crystal  symmetry  case  theory  work function [eV]
Mo2Zn3Ga  P63/mmc  (10-12) surface  DFT (r2SCAN)  4.5
As1 Ho1 O1 Ru1  P4/nmm, tetragonal  (102)-oriented surface  DFT (r2SCAN)  4.2
Ge1 Pb3 Tm5  P6_3/mcm, hexagonal  (10-10)-oriented surface  DFT (PBEsol)  4.3
Nb2 P5 Si2  R3m, rhombohedral  (0001)-oriented surface  r²SCAN+D4  5.7
Co1 Ni2 Si6  C2/c, monoclinic  (001)-oriented surface, spin-paired calculation  DFT (PBEsol)  4.8
Si1 Te8 W4  F-43m, cubic  (100)-oriented surface  r²SCAN+rVV10  4.4
Co1 Ga4  R-3m, rhombohedral  (11-26)-oriented surface, spin-paired calculation  DFT (r2SCAN)  4.4
La4NiOs7  R-3m  (0001) surface, no spin  DFT (r2SCAN)  2.2
Zr2C  P42/mnm  (110) surface  DFT (r2SCAN)  3.3
Au1 In4 Sr1  Cmcm, orthorhombic  (150)-oriented surface  DFT (r2SCAN)  3.7
C3 Si1 V4  P6_3/mmc, hexagonal  (10-12)-oriented surface  DFT (r2SCAN)  3.9
Ga7 Pt3  Im-3m, cubic  (111)-oriented surface  DFT (r2SCAN)  4.1
β-PdZn  P4/mmm, tetragonal  (112)-oriented surface  DFT (r2SCAN)  4.5
Al1 Nb6 Rh1  Pm-3, cubic  (210)-oriented surface  DFT (r2SCAN)  4.1
Pd2Zn  I4/mmm  (103) surface  DFT (LDA)  5.2
Ba1 O3 Pd2  Cmmm, orthorhombic  (001)-oriented surface  DFT (r2SCAN)  2.2
Si3 Zr2  Pmmn, orthorhombic  (112)-oriented surface  DFT (r2SCAN)  4.2
Sn3SbTe2  Immm  (105) surface  r²SCAN+rVV10  4.5
orthorhombic perovskite CaCoO3  Pnma  (021) surface  DFT (r2SCAN)  6.0
Al5 Ta2 Zn1  P4/mmm, tetragonal  (101)-oriented surface  DFT (r2SCAN)  4.5
Au1 Ni2 Sb2 Sc3 Sn1  P3m1, trigonal  (11-20)-oriented surface, spin-paired calculation  DFT (r2SCAN)  4.1
Ta1 Zn2  Fd-3m, cubic  (100)-oriented surface  r²SCAN+rVV10  4.3
Ga1 N2 Ti4  Cmcm, orthorhombic  (130)-oriented surface  DFT (r2SCAN)  3.8
Au2 Cd3  P-3m1, trigonal  (01-11)-oriented surface  r²SCAN+rVV10  4.2